Formula & Symmetry & Theory & Result \\
\hline
Ag5Zn & R32, #155 & r2SCAN & field gradient Vzz (Zn) 0.42 ×10²¹ V/m²; field gradient's asymmetry (Zn) 0.00; quadrupole coupling size (Zn) 1.24 MHz; highest NQR line (Zn) 0.373 MHz \\
BaSrCo2O6 & P-6m2, #187 & r2SCAN+U & quadrupole coupling size (Sr) 43.0 MHz; highest NQR line (Sr) 7.15 MHz; field gradient Vzz (Co) -12.8 ×10²¹ V/m²; field gradient's asymmetry (Co) 0.89; quadrupole coupling size (Co) 130 MHz; highest NQR line (Co) 25.6 MHz \\